First-principles data

We ran r²SCAN on the As–Bi complex (As_Ge–Bi_Ge) in diamond-cubic Ge (Fd-3m) and found that its metastable double donor level (2+/1+) above E_v is 0.18 eV and its metastable donor level (1+/0) above E_v is 0.11 eV. When a beryllium divacancy (V_Be–V_Be) in alpha-BeO is calculated with HSE06 (remark: v_Be–v_Be(+1) can rearrange into a lower defect; the host may rearrange around v_Be–v_Be(+1); v_Be–v_Be can rearrange into a lower defect), the donor level (1+/0) above E_v is 1.17 eV and the donor level (1+/0) below E_c is 8.40 eV. We ran r2SCAN+rVV10 on a self-trapped hole (STH) in SrIn2Se4 (Fddd) (remark: no self-trapped carrier was found) and found that its self-trapping energy E_ST is 0.00 eV. When the (0001) surface plane of InZr4N3 (P63/mmc) (Zr-terminated, with N, Zr and N beneath) is calculated with r²SCAN, the workfunction is 4.5 eV. We ran r2SCAN with HSE06 band edges on a N-for-O substitution (N_O) in high-temperature clinoenstatite (MgSiO3) (C2/c) (frac. coords [0.15, 0.47, 0.88], Wyckoff symbol 8f) and found that its no-phonon line energy for electron trapping by the defect in charge state 0 is 3.80 eV, its structural relaxation energy after a defect of charge 0 captures an electron is 1.37 eV, its ⟨ħω⟩ (e⁻ capture, initial q = 0) is 88 meV, its HR factor S, lower limit (e⁻ capture, charge state 0) is 15.6, its classical electron capture barrier ΔE_b (initial charge 0) is 1.08 eV and its peak photon energy emitted if electron capture by the 0 charge state is radiative is 2.43 eV. We ran HSE06 on the (11-23) surface plane of huntite-type HoAl3(BO3)4 (terminated by half a layer of O, with Al (out of Al2BO), B, 2 O (out of 3 O), half a layer of O, O, half a layer of B, Al, 2 O, 2 O, Al2B (out of Al2BO) and B beneath, from the bulk band edges) (remark: 4f levels left out) and found that its E_vac − E_VBM is 8.7 eV. When TiSe3 (P21/m) is calculated with r2SCAN+rVV10, the mean atomic volume is 22 Å3/atom. When the (0001) surface plane of nitratine (NaNO3) (R-3c) (terminated by half a layer of Na, with NO3 beneath) is calculated with r²SCAN, the filled surface-state position with respect to the VB maximum is 0.17 eV and the mean of the two principal surface stresses (tension positive) is 0.2 N/m. We ran r²SCAN on the (110) surface of Ni3VTe2Se2 (Cmm2) (ending in Ni over Te) and found that its workfunction is 4.8 eV. When the (100) surface of CaLaFeSbO6 (P1) (ending in 2 O over O and, on the other side, ending in O over O, O and CaLaFeSb) is calculated with r2SCAN+U, the surface energy averaged over both terminations is 1.37 J/m2, the energy separation of unfilled surface states below the conduction-band bottom is 1.06 eV and the azimuthally averaged mean surface stress (tensile > 0) is 1.7 N/m. When a N-for-C substitution (N_C) in Sc4C3 (I-43d) (under the most favorable growth conditions for the defect) is calculated with r2SCAN with HSE06 band edges (remark: further charges may be stable), the defect formation energy at the valence band maximum (q = +1) is 0.31 eV and the defect formation energy at the valence band maximum (q = 0) is 1.32 eV. When ScSiTe3 (P-31m) is calculated with r2SCAN+rVV10 with HSE06 band edges, the p-type doping limit above the VBM is 0.05 eV and the E_C − E_F at the n-type dopability limit is -0.47 eV. We ran r2SCAN with HSE06 band edges on V on Cd's site in brannerite-type CdV2O6 (C2/m) (in the growth that favours it most) (remark: further charges may be stable) and found that its formation energy with the Fermi level at midgap is -0.21 eV. We ran r²SCAN on the Gd–Ta antisite pair in M-type GdTaO4 (C2/c) (charge: 0) and found that its antisite pair formation energy (nearby sites) is 2.78 eV. We ran HSE06 on the N–Sn complex (N_O–Sn_Hf) in baddeleyite-type HfO2 (remark: the host may rearrange around N_O–Sn_Hf(+5)) and found that its magnetic moment (q = +5) is 0 μB. When the (011) surface plane of MgSeO3·2H2O (P21/c) (terminated by OH (out of O2H), with 2 H, O (out of O2H) and O beneath, from the bulk band edges) is calculated with r²SCAN, the electron affinity is 1.2 eV.